Calculated properties

formula & functional & remark & TS O···Si distance (bond cleavage) [Å] & ν‡ (magnitude of the imaginary frequency, fixed slab) [cm^-1] & Bader charge on the adsorbate in the transition state (net) [e] & zero-point energy correction to the forward activation energy [eV] \\
\hline
dissociation of adsorbed SiI3OCH(CH3)2 into adsorbed CH3CH(CH3)O and SiI3 on Si/Ti-terminated C54-TiSi2(131) (axis setting a < b < c) & rev-vdW-DF2 & it probably has a faster way to split & 2.44 & 201 & -1.10 & -0.03 \\